Calculated properties

With ωB97X-D3(BJ), we obtain for gaseous HfCl4(CO)⁺ (doublet, cation of: carbonyltetrachlorohafnium) a maximum bond angle θ(Cl-Hf-Cl) of 122 deg.

Calculations on the reaction O-H* + Ru(acac)2(CO)2 → O-Ru(acac)(CO)2* + Hacac (Ru(acac)2(CO)2 = bis(acetylacetonato)dicarbonylruthenium) at a full inhibitor layer of (dimethylamino)trimethylsilane (bound by SiMe3(NMe2) + H* → SiC3H9* + C2H7N; 2.8 per nm²), less one molecule per cell, on amorphous SiO2 surface with an OH density of 4.1 nm⁻² (1.45 nm² cell) with rev-vdW-DF2//r2SCAN+rVV10 (remark: not checked against measurements; one patch of a glass that a learned potential made; the slab has a lower form) yield a reaction energy from the separated reactants to the adsorbed products of 0.23 eV and a ΔE_rxn (separated reactants → separated products) of 0.92 eV.

Calculations on the (P_N + v_N) complex in GaN (charge 0, spin 1/2, about Cs symmetry, nucleus: Ga with 4 N at 1.93 to 1.94 Å, 6.19 Å from the atom with the most spin) with DFT-HSE06 yield a nuclear quadrupole coupling constant (NQCC) of gallium-69 of 3.43 MHz, an EFG asymmetry parameter η of 0.11, a Voronoi spin population of the atom of 0.010 electrons, a s contribution to the site's PAW-sphere spin magnetisation of 0.003 electrons, a p-orbital spin population in the atom's PAW sphere of 0.006 electrons and an atomic d spin population ρ_d (PAW sphere) of 0.002 electrons.

With PBE0-D3(BJ), we obtain for the gas-phase reaction GeCl3(hmds) → GeCl3 + hmds (hmds: bis(trimethylsilyl)amido) a r(Ge-N), leaving ligand, reactant geometry of 1.794 Å, a Wiberg-Mayer bond order to the leaving group (total) of 0.93, a relaxed stretching force constant of the bond being broken of 376 N/m, a total Bader charge of the departing ligand in the reactant complex of -0.43 e and an electronic dissociation energy with fragments kept at their geometries in the reactant of 387 kJ mol⁻¹.

With DFT-r2SCAN, we obtain for amorphous indium gallium oxide (In:Ga = 1:2 in atomic ratio) with interstitial hydrogen (180-atom sample no. 1) (remark: a learned potential made the glass; not checked against measurements; the RPA puts such levels lower in energy) a conduction band minimum minus the (+1/-1) transition level from the lowest formation energy over sites in each charge state (only the hydride included for -1) of -0.83 eV and an energy separation E_C − E_T for the +1/-1 transition between the lowest-energy sites of the two charge states of -0.57 eV.

With transition-state theory on r2SCAN+rVV10, we obtain for the reaction O-HfCl3* + H2O → O-HfCl2(OH)* + HCl (co-reactant's ligand exchange; following O-H* + HfCl4 → O-HfCl3* + HCl; the grafted Hf is bonded to two O and one OH of the surface) on amorphous Ta2O5 surface with an OH density of 4.7 nm⁻² (1.27 nm² cell) (remark: this method missed its lab check on barriers; a lower path may exist; one patch of a glass that a learned potential made; other bonds change too; the barrier may be largely the molecule's release from another site; the products lie above the transition state) a log10[k(400 °C)/s⁻¹], starting from the adsorbed state of 6.6.

Calculations on the reaction NiCp(NO)(g) + Si2H6(g) → NiSi2(s) + 2 C2H2(g) + CO(g) + 2 H2(g) + NH3(g) with rev-vdW-DF2 (remark: this method missed its lab check, putting depositions too far uphill) yield an E_elec(products) − E_elec(reactants) of 1.02 eV, a free energy of reaction, ΔG_r, at 200 °C and a partial pressure of 1 bar for each gas of -1.74 eV, a free energy of reaction, ΔG_r, at 300 °C and a partial pressure of 1 bar for each gas of -2.29 eV and a free energy of reaction, ΔG_r, at 400 °C and a partial pressure of 1 bar for each gas of -2.84 eV.

Calculations on silicon dangling bond with two Si neighbors and one O neighbor, near the interface of a Hf0.5Zr0.5O2/SiO2 bilayer on Si(001) (0.6 Å into the Si from interface 1, the upper (001) face of Si against SiO2, total charge 0, reaction: Si• + H2 → Si-H + H) with RPBE (remark: one path at one site in one model; the released atom ends up bonded, not free; the same calculation in HSE06 missed its lab check) yield an E_IS − E(DB⁰) − E(H2, gas) of 0.39 eV, a relative energy of the transition state (zero: separated neutral dangling bond and H2 gas molecule) of 1.18 eV, an energy change from the isolated neutral dangling bond and gaseous H2 to the final state of 0.60 eV and an energy of the separated products relative to the separated reactants of 1.26 eV.

With DFT-r2SCAN, we obtain for P segregating to the (21-31) twin boundary of hexagonal close-packed Ru (one solute atom per 0.93 nm²) (remark: not checked against measurements; the host has moments that may be an artifact) an energy change on moving the solute from a substitutional site in bulk Ru to the free-surface site where cleavage leaves it of -3.24 eV.

With DFT-PBEsol, we obtain for w-Al0.75Sc0.25N:Gd with Gd at 12.5% of cation sites (stress-free, one quasi-random Al30Sc12Gd6N48 cell, uniform polarization reversal through the layered hexagonal structure) (remark: not checked against measurements) a switching barrier E_b of 97.3 meV per formula unit and a relative energy of the reversed state (initial state = 0, dopants not redistributed) of 8.7 meV per formula unit.

Calculations on MgCu2-type BaPd2 (r2SCAN structure) with DFT-HSE06 yield a G/A (ballistic) across (001) of 0.134 ×10¹⁵ S/m², a G/A (ballistic) across (110) of 0.136 ×10¹⁵ S/m² and a G/A (ballistic) across (111) of 0.142 ×10¹⁵ S/m².

Calculations on a Ga atom (bonded to 4 O and 1 H; to 5 O without the defect; 2.08 Å from the defect) at an O vacancy holding one H (charge +1; as H on metal; the missing O was bonded to 2 In and 2 Ga; nearest metals In at 2.2 Å, Ga at 2.4 Å, Ga at 2.4 Å, In at 2.8 Å and Ga at 3.4 Å) in amorphous In-Ga oxide (In:Ga = 1:1) with DFT-r2SCAN (remark: such values missed their lab check; a learned potential made the glass) yield a C_Q(⁷¹Ga) of 21.7 MHz and an EFG asymmetry parameter η of 0.69.

With r2SCAN+rVV10, we obtain for the reaction MoOF4 → MoOF3* + F* on hydroxylated m-ZrO2(-111) with 4.5 bridging OH/nm² (1.33 nm² cell) a Mo–O separation at the saddle point for the bond that forms of 1.89 Å, a F–Zr separation at the saddle point for the bond that forms of 1.95 Å, a d_TS(Mo–F) of the bond cleaved in the reaction of 3.17 Å and a lower limit on the imaginary-mode wavenumber at the TS of 24 cm⁻¹.

With HSE06 on r2SCAN geometries, we obtain for an O atom (bonded to 1 Ga and 3 Zn; 2.98 Å from the defect) at an O vacancy holding one H (charge +1; as H on metal; the missing O was bonded to 2 Ga and 1 Zn; nearest metals Ga at 1.7 Å, Zn at 2.9 Å, Ga at 3.0 Å, Zn at 3.4 Å and Zn at 3.4 Å) in a-GaZnO (Ga:Zn = 1:2) (remark: such values missed their lab check; a learned potential made the glass; the sign means little, as η is near 1) a ¹⁷O QCC (C_Q) of -3.56 MHz.

Calculations on a pair of neutral Mo and Ta atoms in vacuum (lowest electronic state found, spin-unrestricted) with scalar-relativistic r2SCAN yield an excess of α over β electrons at an interatomic distance of 0.35 Å of 1, an excess of α over β electrons at an interatomic distance of 0.4 Å of 3, an excess of α over β electrons at an interatomic distance of 0.45 Å of 1, an excess of α over β electrons at an interatomic distance of 0.5 Å of 1, an excess of α over β electrons at an interatomic distance of 0.6 Å of 1 and an excess of α over β electrons at an interatomic distance of 0.7 Å of 1.

Calculations on Ni migration by the interstitial mechanism in WSi2 in I4/mmm with DFT-r2SCAN (remark: not checked against measurements; may not be converged with the cell's size; a lower path may be missing) yield a transition-state solution energy of Ni, highest saddle, vs. elemental bulk Ni of 5.73 eV.

With r2SCAN+rVV10 with PBEsol's Born charges and ε∞, we obtain for Al-doped rutile TiO2 with 2 Al replacing Ti and 1 O vacancy per 8 formula units (lowest arrangement found, (110) film strained 50% of the way to the lattice of SnO2, space group P1, the ideal rutile cell's axes a ≤ b, single domain at 0 K and fixed strain) (remark: this method missed its lab check; functionals disagree on whether it's polar; the field probably drives it into or near another form; the cell is polar, so this may be a frozen ferroelectric's response; r2SCAN+rVV10 missed a lab check of how strain shifts anatase's soft mode; undoped rutile TiO2 comes out much too soft) an induced out-of-plane polarisation at a field of 1 MV/cm, in the softer sense of 17.13 μC/cm2 and an energy density ∫E dP on charging to 1 MV/cm in the softer of the two out-of-plane directions of 12.08 J/cm³.

With HSE06 on r2SCAN geometries, we obtain for an In atom (bonded to 5 O at 2.05 to 2.34 Å) in a-In–Ga–Zn–O with cation ratio In:Ga:Zn = 4:1:1 (defect-free, quenched sample 3) (remark: such values missed their lab check, which had only other elements; a learned potential made the glass) a ¹¹⁵In nuclear quadrupole coupling constant (C_Q) of 260 MHz.

With rev-vdW-DF2//r2SCAN+rVV10, we obtain for the reaction SiH3Cl(g) → SiH2Cl* + H* (dissociative adsorption) at two bonded surface atoms (bare Ge and bare Ge) on otherwise H-covered Ge(110) (1.36 nm² cell) (remark: not checked against measurements) an E_ads of the unreacted molecule (negative = bound) of -0.29 eV and an E_rxn (product vs. separated reactants) of -1.27 eV.

Calculations on Cl/NiSi(010) (atomic adlayer, Ni/Si-terminated surface, b < a < c) (1.16 nm² cell) with rev-vdW-DF2 (remark: not checked against measurements) yield an average formation energy per adsorbate with respect to Cl2 gas, 11.3 adsorbates/nm² of -1.57 eV.

With PBEsol on HSE06 geometries, we obtain for a Fe_Si center in Si (charge +1, spin 3/2, about Cs symmetry, nucleus: Si with 4 Si at 2.36 to 2.37 Å, 5.98 Å from the atom with the most spin, mean of 2 alike) (remark: not fully relaxed; another electronic state than HSE06's; may be spin-contaminated; not a gapped ground state in this method; sensitive to the k-mesh) a Voronoi spin population of the atom of -0.004 electrons.

With r2SCAN+rVV10//rev-vdW-DF2, we obtain for the reaction Pt(MeCp)* + H* → Pt* + MeCpH* on Pt(111) (MeCpH: 1-methylcyclopentadiene) (remark: this method puts whole depositions too far uphill) an energy change of the surface reaction, each species adsorbed on its own of 0.22 eV.

With HSE06 on r2SCAN geometries, we obtain for Ti solute atom at an B lattice site, coherent TB on (111), in BN in F-43m (a rotation twin, charge +1) (remark: not checked against measurements) a dopant segregation energy at the site closest to the fault plane, taken from the side of the polar fault with the lower dopant energy, negative values meaning segregation is favored of -0.052 eV and a minimum segregation energy over sites near the planar fault, for the side of the polar fault on which the defect has the lower energy, negative if bound to the fault of -0.386 eV.

Calculations on an O vacancy with added F near the interface of amorphous HfO2 on amorphous InGa3Zn2O8 (0.7 Å into the amorphous InGa3Zn2O8 from interface 2) with DFT-HSE06 (remark: one site in one model; a lower structure may be missing; not checked against measurements) yield an E_b(F) referenced to F interstitial 5.4 Å inside a-InGa3Zn2O8, bound > 0, E_F = E_V of a-InGa3Zn2O8 of -1.64 eV, an E_b(F) referenced to F interstitial 5.4 Å inside a-InGa3Zn2O8, bound > 0, E_F = midgap of a-InGa3Zn2O8 of 1.22 eV and a binding energy (positive if bound) relative to interstitial F 5.4 Å into the amorphous InGa3Zn2O8, Fermi level at the CBM of amorphous InGa3Zn2O8 of 1.76 eV.